Simulation summary

- bare MgO(100), ordered monolayer of the sulfonic acid C18H38O3S (R-SO3H → RSO3* + H*, R = octadecyl, H* on a surface anion), 4.55 molecules per nm², 2 per cell: rev-vdW-DF2 (remark: this kind of calculation missed its lab check; such tilts were far too large) average tilt of the tails away from the perpendicular to the surface 39.5 degrees
- gaseous Mg(EtCp)F, name: (ethylcyclopentadienyl)fluoromagnesium: G0W0@ωB97X-D3(BJ)//ωB97X-D3(BJ) (remark: not checked against measurements) ionisation energy of occupied level 8, counted from the highest, degenerate levels grouped 14.1 eV, ionisation energy of occupied level 9, counted from the highest, degenerate levels grouped 14.9 eV, ionisation energy of occupied level 10, counted from the highest, degenerate levels grouped 15.7 eV, ionisation energy of occupied level 11, counted from the highest, degenerate levels grouped 17.0 eV, ionisation energy of occupied level 12, counted from the highest, degenerate levels grouped 17.9 eV, ionisation energy of occupied level 13, counted from the highest, degenerate levels grouped 18.3 eV
- otherwise H-saturated Si(110) surface, band of the Si-H stretch of SiH bonded to three Si (4 modes per cell) beside the reacting site before the step GeCl4(g) → GeCl3* + Cl* (at two bonded surface atoms (bare Si and bare Si)), 1.3 nm² surface cell: r2SCAN+rVV10 (remark: not checked against measurements) IR intensity per cell with the field normal to the surface 39 km/mol
- distorted, bare (100) slab of cubic TaN, C atom (bonded to 3 H and C; one of 4 alike) of intact adsorbed Zr(NEtMe)4, adsorption density 0.65 nm⁻²: r2SCAN ΔSCF on r2SCAN+rVV10 geometries (remark: not checked against measurements; the thin slab distorts; the surface is metastable, as it has a lower form; the slab is probably too thin, so it may be 0.4 eV off; the hole is probably overscreened in this small cell; a charge-transfer final state, so the main line may lie higher) core-level C 1s binding-energy shift (relative to C bonded to 3 H and C in gaseous Zr(NEtMe)4, after adding the adsorbate-free surface's work function) -0.32 eV, final-state (screening) part of the C 1s shift (relative to C bonded to 3 H and C in gaseous Zr(NEtMe)4, after adding the adsorbate-free surface's work function) -1.25 eV